First-principles data

Task: estimate the r2SCAN meta-GGA result for a Ga atom (bonded to 4 O at 1.81 to 1.86 Å) (the lower in coupling of 2 such) in amorphous In-Ga oxide (In:Ga = 1:5) (defect-free, quenched sample 3) (remark: such values missed their lab check; a learned potential made the glass).
Answer: gallium-71 quadrupolar coupling C_Q -16.7 MHz and EFG asymmetry parameter η 0.20